DFT results

| Crystal | Symmetry | Case | Functional | Remark | E_surf [J/m²] |
|---|---|---|---|---|---|
| Sc5Ir2Ga5 | Immm, #71 | (130) slab | r2SCAN | - | 1.31 |
| LaRh6Ge4 | P-6m2, #187 | (50-52) slab | r2SCAN | - | 1.71 |
| AlSiCN | P3m1 | (10-11) surface | r2SCAN | may be polar | 3.26 |
| SrIrIn2 | Cmcm, #63 | (041) slab | r2SCAN+rVV10 | - | 1.06 |
| CaSc2S4 | Pnma, #62 | (100) slab | r2SCAN+rVV10 | - | 0.74 |
| wurtzite InSb | - | (10-10) slab | r2SCAN+rVV10 | - | 0.48 |
| rock-salt LaN | - | (210) slab | r2SCAN | - | 0.87 |
| ordered InAs0.875P0.125 | F-43m, #216 | (311) slab | r2SCAN+rVV10 | - | 0.86 |
| ThTc2Al10 | Cmcm, #63 | (011) slab | r2SCAN | - | 1.68 |
| InSn2Te3 | P-3m1, #164 | (10-13) slab | r2SCAN+rVV10 | - | 0.35 |
| Ba2ZnAs2 | Ibam, #72 | (010) slab | r2SCAN | - | 0.36 |
| CaZnSn2As4 | I-4, #82 | (112) slab | r2SCAN+rVV10 | - | 0.61 |
| Sc6InS3 | P21/m, #11 | (10-1) slab | r2SCAN | - | 1.02 |
| LuZrGe4 | Amm2, #38 | (113) slab | r2SCAN | - | 1.25 |
| NaYSiO4 | Pnma, #62 | (201) slab | r2SCAN | - | 1.11 |
| Ag2MgSiSeS3 | Cm, #8 | (11-1) slab | r2SCAN | perhaps lowered by a distortion | 0.45 |
| Ba4Ga2O7 | P21/c | (100) surface | r2SCAN | - | 0.57 |
| Rb2HfS3 | Pnma, #62 | (111) slab | r2SCAN+rVV10 | - | 0.42 |
| Hf3AlC2 MAX phase | - | (10-10) slab | r2SCAN+rVV10 | - | 2.35 |
| ScInTe3 | R3m, #160 | (11-20) slab | r2SCAN | - | 0.45 |
| VO2(M) | - | (11-1) slab | r2SCAN | - | 0.31 |
| Sr2CuGa3 | Fmmm | (110) surface | r2SCAN | - | 0.81 |
| Fe2Ni9Sb | P-3m1 | (10-10) surface | r2SCAN | - | 1.98 |
| cubic perovskite BaBiO3 | - | (100) slab | PBEsol | - | 0.63 |